[HSE06 ΔSCF on r2SCAN+rVV10 geometries] hydroxylated α-Al2O3 (0001) facet with bridge-bonded OH at a surface concentration of 15.3/nm², surface O atom (bonded to H and 2 Al, and to Ti of the adsorbate; donating 2 H bonds to O; level with the adsorbate-free surface's top heavy atom; one of 3 alike) beside intact adsorbed TiCl4, at a coverage of 0.73/nm² (remark: its lab check passed, but had no case like this): binding energy E_b of the oxygen 1s level with respect to the vacuum level of the surface without adsorbates (calibrated to one measured line) = 535.93 eV, O 1s core-level shift with respect to the substrate line = 1.77 eV
[r2SCAN ΔSCF on r2SCAN+rVV10 geometries] dimerized Si(100) (2×1) with a monolayer of F, one on each dimer atom, O atom (in C7H5CoO2; bonded to C, and to Si of the surface) of reacted CoCp(CO)2 (inserted into a surface Si-Si bond), at a coverage of 0.85/nm² (remark: its lab check passed, but had no case like this; other products may be lower): binding energy E_b of the oxygen 1s level with respect to the vacuum level of the surface without adsorbates (calibrated to one measured line) = 538.09 eV
[r2SCAN ΔSCF on r2SCAN+rVV10 geometries] amorphous SiO2 with 4.1 OH groups/nm², surface O atom (bonded to Si, and to Mo of the adsorbate; 0.5 Å below the adsorbate-free surface's top heavy atom; one of 2 alike) beside the adsorbed product of the step O-H* + O-MoOCl3* → (O)2MoOCl2* + HCl (earlier: MoOCl4 binds at O-H and loses Cl as HCl), at a coverage of 0.69/nm² (remark: its lab check passed, but had no case like this; one small patch, and a learned potential made the glass; the surface is metastable, as it has a lower form; the product may have lower forms): binding energy E_b of the oxygen 1s level with respect to the vacuum level of the surface without adsorbates (calibrated to one measured line) = 537.77 eV, O 1s core-level shift with respect to the substrate line = -0.43 eV, initial-state contribution to the substrate-referenced oxygen 1s binding-energy shift = 0.52 eV, final-state contribution to the O 1s core-level shift relative to the substrate peak = -0.95 eV
[PBEsol ΔSCF on r2SCAN+rVV10 geometries] β-Si3N4(0001) with 6.0 F and 6.0 NH per nm², O atom (in C4H10AlO; bonded to C and Al) of reacted AlMe2(OiPr) (split into C4H10AlFO (with F from the slab, on F) and CH3 (on Si)), at a coverage of 0.67/nm² (remark: its lab check passed, but had no case like this; other products may be lower): binding energy E_b of the oxygen 1s level with respect to the vacuum level of the surface without adsorbates (calibrated to one measured line) = 536.14 eV
[RPBE ΔSCF on r2SCAN+rVV10 geometries] bare NiAl(110), O atom (bonded to H and C) of intact adsorbed acetic acid, coverage 1.08 per nm² (remark: its lab check passed, but had no case like this; at best metastable, as a reacted form is lower): Fermi-referenced O 1s XPS binding energy calibrated to a single measured peak = 533.55 eV
[r2SCAN ΔSCF on r2SCAN+rVV10 geometries] Mo(110) surface with a 1/2 ML (2×1) oxygen overlayer in threefold sites, surface O atom (bonded to 3 Mo, and to Al of the adsorbate; 0.2 Å above the adsorbate-free surface's top heavy atom; one of 2 alike) beside reacted AlMe2Cl (split into CH3AlCl (on Mo and O) and CH3 (on Mo)), at a coverage of 0.89/nm² (remark: its lab check passed, but had no case like this; other products may be lower): Fermi-referenced O 1s XPS binding energy calibrated to a single measured peak = 530.94 eV
[PBEsol ΔSCF on r2SCAN+rVV10 geometries] hydroxylated monoclinic HfO2(-111), with 2.3 terminal OH and 2.3 bridging OH per nm², surface O atom (bonded to 2 Hf, and to Si of the adsorbate; 0.6 Å below the adsorbate-free surface's top heavy atom) beside the adsorbed product of the step O-H* + SiMe3(NMe2) → O-SiMe3* + HNMe2, coverage 0.76 per nm² (remark: its lab check passed, but had no case like this; the product may have lower forms): binding energy E_b of the oxygen 1s level with respect to the vacuum level of the surface without adsorbates (calibrated to one measured line) = 536.14 eV, O 1s core-level shift with respect to the substrate line = 0.79 eV
[r2SCAN ΔSCF on r2SCAN+rVV10 geometries] hydroxylated monoclinic ZrO2(001), with 7.5 bridging OH per nm², surface O atom (bonded to H and 2 Zr, and to Hf of the adsorbate; 0.1 Å above the adsorbate-free surface's top heavy atom) beside the adsorbed product of the step O-H* + HfCl4 → O-HfCl3* + HCl, coverage 0.93 per nm² (remark: its lab check passed, but had no case like this; the product may have lower forms): binding energy E_b of the oxygen 1s level with respect to the vacuum level of the surface without adsorbates (calibrated to one measured line) = 537.25 eV, O 1s core-level shift with respect to the substrate line = 2.23 eV, initial-state contribution to the substrate-referenced oxygen 1s binding-energy shift = 1.12 eV, final-state contribution to the O 1s core-level shift relative to the substrate peak = 1.11 eV
[RPBE ΔSCF on r2SCAN+rVV10 geometries] Ru(0001), with a full layer of H in fcc hollows, O atom (in HO4Ru; bonded to Ru; one of 2 alike) of reacted RuO4 (turned into HO4Ru (with H from the slab, on Ru)), coverage 0.99 per nm² (remark: its lab check passed, but had no case like this; other products may be lower): Fermi-referenced O 1s XPS binding energy calibrated to a single measured peak = 529.35 eV
[r2SCAN ΔSCF on r2SCAN+rVV10 geometries] amorphous InGaZnO4 with 6.9 OH groups/nm², surface O atom (bonded to H and Ga, and to Zr of the adsorbate; 0.9 Å below the adsorbate-free surface's top heavy atom) beside intact adsorbed Zr(NMe2)4, at a coverage of 0.86/nm² (remark: its lab check passed, but had no case like this; one small patch, and a learned potential made the glass; the surface is metastable, as it has a lower form; at best metastable, as a reacted form is lower): binding energy E_b of the oxygen 1s level with respect to the vacuum level of the surface without adsorbates (calibrated to one measured line) = 536.19 eV, O 1s core-level shift with respect to the substrate line = 1.64 eV, initial-state contribution to the substrate-referenced oxygen 1s binding-energy shift = 0.56 eV, final-state contribution to the O 1s core-level shift relative to the substrate peak = 1.08 eV
[HSE06 ΔSCF on r2SCAN+rVV10 geometries] gaseous dicobalt octacarbonyl (Co2(CO)8), O atom (bonded to C; O-C 1.16 Å; one of 2 alike), gas phase, single molecule: O 1s ionization potential (IP, relative to vacuum, aligned to one experimental line) = 538.60 eV, shift in O 1s core ionisation energy relative to oxygen attached to 2 H in H2O gas = -1.30 eV
[PBEsol ΔSCF on r2SCAN geometries] TiN(001)–amorphous Al2O3–TiN(001) junction with O added at an areal density of 5.2 nm⁻², O atom (bonded to 3 Al at 1.89 to 2.05 Å and 1 Ti at 2.21 Å; 2.3 Å from the defect's centre; 2.1 Å into the amorphous Al2O3 from the electrode's outer plane) at an O vacancy (3.9 Å into the amorphous Al2O3 from the electrode's outer plane) in a stack (remark: atoms' shifts narrowly missed their lab check; one small model of the interface; the stack has a lower, rebuilt form; the oxide's binding energies are probably too high): XPS binding energy of O 1s with respect to the Fermi level, calibrated to a single experimental line = 530.69 eV
[LAK ΔSCF on r2SCAN geometries] amorphous ZrO2 sandwiched between TiN(001) electrodes, O atom (bonded to 3 Zr at 2.06 to 2.21 Å; 4.3 Å into the amorphous ZrO2 from the electrode's outer plane) in a stack (remark: atoms' shifts narrowly missed their lab check; one small model of the interface; the stack has a lower, rebuilt form; the oxide's binding energies are probably too high): XPS binding energy of O 1s with respect to the Fermi level, calibrated to a single experimental line = 530.97 eV
[LAK ΔSCF on r2SCAN geometries] monoclinic HfO2(010) between TiN(001) electrodes, mean line of the regular O atoms 3 to 5.5 Å from the metal in the monoclinic HfO2(010) in a stack (remark: one small model of the interface; the stack has a lower, rebuilt form; the oxide's binding energies are probably too high): XPS binding energy of O 1s with respect to the Fermi level, calibrated to a single experimental line = 531.37 eV
[r2SCAN ΔSCF on r2SCAN+rVV10 geometries] O-covered Ir(111) (0.25 ML, fcc sites, 2×2), surface O atom (bonded to H and Ir, and to Si of the adsorbate; 1.0 Å above the adsorbate-free surface's top heavy atom) beside reacted SiHMe3 (split into C3H9Si (on O) and H (on O)), at a coverage of 0.98/nm² (remark: its lab check passed, but had no case like this; other products may be lower): Fermi-referenced O 1s XPS binding energy calibrated to a single measured peak = 532.09 eV
[HSE06 ΔSCF on r2SCAN+rVV10 geometries] hydroxylated wurtzite ZnO(0001) with a bridging OH density of 5.6 × 10¹⁴ cm⁻², surface O atom (bonded to H and Zn, and to Al of the adsorbate; donating an H bond to O; 0.6 Å above the adsorbate-free surface's top heavy atom; one of 2 alike) beside reacted AlMe2Cl (split into C2H6Al (on O) and Cl (on Zn)), at a coverage of 0.92/nm² (remark: its lab check passed, but had no case like this; the slab has an unscreened polarization field; the slab's own field lowers the top's lines by roughly 0.2 eV against the substrate's; other products may be lower): binding energy E_b of the oxygen 1s level with respect to the vacuum level of the surface without adsorbates (calibrated to one measured line) = 534.45 eV, O 1s core-level shift with respect to the substrate line = 1.34 eV